Calculated properties

1. AuCuIn intermetallic [P3m1, trigonal]: RPBE atomic volume 18.9 Å3/atom